Formula & Symmetry & Theory & Site moments (Zn) [μB] \\
\hline
Ba8AuZn2 & C2/m & DFT (r2SCAN) & 0.07 \\